First-principles data

Task: estimate the HSE06 result for Se3 Sr1 (space group P$\bar{4}$2$_{1}$m, #113).
Answer: heat of formation -1.07 eV/atom